Computed values

compound & symmetry & system & theory & DOS near EF (about ±0.4 eV) [states/eV per atom] \\
\hline
LaNiSi & I4_1md & neutral Ni monovacancy (V_Ni), calculated in a cell of 30 atoms & r2SCAN meta-GGA & 0.728 \\
BaPtSi3 & I4mm & Rb on the Ba site (Rb_Ba), 1-in-5 replacement & revPBE & 0.330 \\